GGA-PBEsol predicts that the anatase phase of TiO2 (I41/amd phase, (001) film, biaxial strain of -3%) (remark: not checked against measurements) has a strain energy relative to the unstrained cell of 52.2 meV per formula unit and a mean biaxial stress (negative if compressive) of -8.0 GPa.